Crystal; Space group; Case; Functional; Remark; Result
Pt4Pd4Bi; I4/mmm; (100) surface, 8.5 Å film; r2SCAN+SOC; doubtful: it includes the strain energy of another functional's geometry; surface energy σ 1.64 J m-2
CuHf₅Rh₄; #123; neutral Cu on the Rh site (Cu_Rh) (next to 1 Cu, 8 Hf and 5 Rh), 40 atoms/cell; MS1; -; electronic density of states near the Fermi level (within about 0.4 eV) 0.756 states/eV per atom
ScZn₂; #194; substitutional In impurity at the Zn site (In_Zn) (6-fold site), 1-in-24 replacement; AM05; -; electronic density of states near the Fermi level (within about 0.4 eV) 0.866 states/eV per atom
MoNb₃Ru; #15; -; hybrid DFT (HSE06); -; electronic density of states near the Fermi level (within about 0.4 eV) 0.337 states/eV per atom
RhCu5; R32; (10-10) surface, 7.6 Å film; r2SCAN+SOC; -; work function 4.48 eV
ordered K₁.₅Na₁.₅Bi; #156; -; DFT (LDA); doubtful: it includes the strain energy of another functional's geometry; formation enthalpy -0.44 eV per atom
Hf3TiIr12; P4/mmm; neutral C interstitial, 32-atom cell; DFT (r2SCAN); -; electronic density of states near the Fermi level (within about 0.4 eV) 0.526 states/eV per atom
Ag₂Fe₅NiPt₂; #25; -; DFT (PBEsol); doubtful: the cell and its end members may not have kept one structure; mixing energy relative to Fe₅Pt₄Ni and Fe₅Ag₄Ni in the Pmmm structure -15.28 meV atom⁻¹